vacuum-separated ZrO$_{2}$ (211) slab containing 5 cation planes and constructed from the antipolar orthorhombic structure (space group Pbca), bare slab, Miller indices for a 10.1 × 5.3 × 5.1 Å cell by one-shot HSE06 on r²SCAN+rVV10 orbitals and geometries (remark: not checked against measurements) => surface energy σ (mean of both faces) 1.15 J m⁻², E − E(bulk monoclinic P21/c) 380.4 meV per cation, E$_{rel}$ of the parent crystal (reference: bulk monoclinic P21/c) 54.5 meV per cation